Simulation summary

Q: What does PBEsol give for orthorhombic Bi3CsNa (Fmmm)?
A: The average DOS within approximately ±0.2 eV of the Fermi level is 0.411 states/eV per atom.

Task: estimate the r2SCAN result for orthorhombic AlIrRh (Fmmm).
Answer: average DOS within approximately ±0.2 eV of the Fermi level 0.538 states/eV per atom